Calculated properties

When HfO2 in the polar orthorhombic Pca2_1 phase (clamped to the polar phase's (011) plane at -1% biaxial strain, in its own lowest orientation) is calculated with r2SCAN+rVV10 (remark: not checked against measurements), the min(apc, bpc, cpc) is 5.020 Å, the length of the middle pseudocubic axis is 5.037 Å and the maximum pseudocubic lattice parameter is 5.179 Å.

When m-ZrO2 (space group P21/c) with substitutional Sc at 3.12% of cation sites and F at 1.56% of anion sites (stress-free, one quasi-random Zr31ScO63F cell) is calculated with PBEsol (remark: not checked against measurements), the min(apc, bpc, cpc) is 5.130 Å, the length of the middle pseudocubic axis is 5.205 Å and the maximum pseudocubic lattice parameter is 5.298 Å.

When Hf0.5Zr0.5O2 + 6.25 at.% La (cation basis), orthorhombic Pbca, antipolar, with 1.56% of O sites empty to balance the dopant charge (clamped to the polar phase's (111) plane at -1% biaxial strain, in its own lowest orientation, one quasi-random Hf15Zr15La2O63 cell) is calculated with LDA (remark: not checked against measurements), the min(apc, bpc, cpc) is 4.979 Å, the length of the middle pseudocubic axis is 5.035 Å and the maximum pseudocubic lattice parameter is 5.202 Å.

We ran PBEsol on tetragonal (P42/nmc) Hf0.5Zr0.5O2 with Sn on 18.8% of the cation sites (stress-free, one quasi-random Hf13Zr13Sn6O64 cell) (remark: not checked against measurements; the atoms moved further after the cell was relaxed, which leaves some stress) and found that its min(apc, bpc, cpc) is 5.062 Å, its length of the middle pseudocubic axis is 5.075 Å and its maximum pseudocubic lattice parameter is 5.248 Å.